cubic ReO3 in Pm-3m, r2SCAN structure; r²SCAN with spin–orbit coupling; product of bulk resistivity and electron mean free path, ρ₀λ, for constant mean free path 13.4 ×10⁻¹⁶ Ω m²
Si(100)(2×1)-H, one H atop each dimer atom, etch step (*Si)2SiF2 + HF(g) → (*Si)SiF3 + *SiH (HF breaking the Si-Si back bond; once the site has reacted with 1 HF), 1.18 nm² supercell; r²SCAN+rVV10; r(Si-F) at the TS, bond formed 1.85 Å; r(Si-H) at the TS, bond formed 1.81 Å; r(F-H) at the TS, bond broken 1.15 Å; Si-Si distance at the transition state, a bond that the reaction breaks 2.72 Å; lower bound on the imaginary-mode wavenumber of the transition state 820 1/cm